Q: What does r2SCAN+rVV10 give for a surface Cu atom (bonded to 2 H and O, and to B of the adsorbate; 0.5 Å below the adsorbate-free surface's top heavy atom) beside reacted B2H6 (rearranged) on clean (111) surface of Cu₂O (coverage 0.81 per nm²) (remark: another termination may be more stable; the surface is metastable, as it has a lower form; includes a rearrangement of the slab; other products may be lower)?
A: The shortest Cu–H bond is 1.73 Å, the maximum Cu–H bond length is 1.80 Å, the internuclear distance of the copper-oxygen bond is 1.88 Å and the length of the Cu-B bond to the adsorbed species is 2.10 Å.